First-principles data

crystal; space group; theory; shortest distance from Te to its first shell of neighbours [Å]; longest distance from Te to its first shell of neighbours [Å]
Sb4S3Te3; C2/m; r2SCAN+D3(BJ); 2.955; 3.094